Formula, Space group, Functional, r2SCAN-calculated gap in the absence of spin-orbit effects [eV]
Cu4BaSe3, Cmcm, r²SCAN, 0.09
KAc(SeO3)2, R-3, r²SCAN, 4.75